Simulation summary

- α-cristobalite SiO2(101) with 4.9 single silanols per nm², loss peak (mostly the antisymmetric deformation of CH3 bonded to C) in the infrared difference spectrum (after less before, reacting groups only, field normal to the surface, 20 cm-1 line width) of the step O-Ru(EtCp)* + N2H4 → O-Ru(NHNH2)* + EtCpH (earlier: Ru(EtCp)(dmpd) binds at O-H and loses dmpd as Hdmpd; dmpd = 2,4-dimethylpentadienyl), 1.6 nm² cell: r2SCAN+rVV10 (remark: such values missed their lab check in r2SCAN+rVV10; the product may have lower forms) harmonic wavenumber 1486 cm-1
- polar orthorhombic hafnium dioxide (Pca21, orthorhombic), carbon–hydrogen defect pair (C_O–H_i), charge +1, at a 3-fold site of O, C1 symmetry, local vibrational mode: the 2nd highest of 4, a bend or wag of H across its bond to C: r²SCAN harmonic wavenumber 1240 cm-1, harmonic wavenumber (D in place of the defect's H) 921 cm-1, harmonic wavenumber (¹³C in place of ¹²C at the defect's C) 1238 cm-1, harmonic wavenumber (¹⁸O in place of ¹⁶O at an O 1.57 Å from the defect's C) 1238 cm-1
- β-Si3N4(0001) with 6.0 NH2/nm² and 6.0 NH/nm², band of the scissor of NH2 bonded to Hf and Si (one mode per cell) at the reacting site after the step N-Hf(NH2)(NMe2)2* + NH3 → N-Hf(NH2)2(NMe2)* + HNMe2 (earlier: Hf(NMe2)4 binds at N-H and loses NMe2 as HNMe2, then NH3 replaces the grafted group's NMe2 with NH2, releasing HNMe2), 1.5 nm² surface cell: r2SCAN+rVV10 (remark: such values missed their lab check in r2SCAN+rVV10; the product may have lower forms) harmonic wavenumber 1568 cm-1, harmonic wavenumber with D in place of H 1163 cm-1